Computed values

crystal & symmetry & functional & result \\
\hline
palladium diphosphide (PdP2) & C2/c & r2SCAN & theoretical minimum direct energy gap 0.94 eV \\
SrVTeO6 & P312 & r2SCAN & theoretical minimum direct energy gap 0.91 eV; theoretical electronic band gap Eg with SOC included 0.86 eV \\